When AlMoNb2 in Fm-3m, no. 225 is calculated with PET-OMAD, quasi-harmonic to first order (on a structure that the potential relaxed and DFT didn't), the average linear thermal expansion coefficient at room temperature (machine-learning potential) is 9.1 10⁻⁶/K, the linear thermal expansivity α averaged over 300–1000 K with a machine-learned force field is 9.5 10⁻⁶/K, the average Grüneisen parameter at room temperature from a machine-learning potential is 1.96, the lattice thermal expansion coefficient (1/a)(da/dT) at room temperature with an ML potential is 9.1 10⁻⁶/K, the MLIP-predicted axial thermal expansion coefficient αb at room temperature is 9.1 10⁻⁶/K and the coefficient of linear thermal expansion parallel to c at room temperature (machine learning force field) is 9.1 10⁻⁶/K.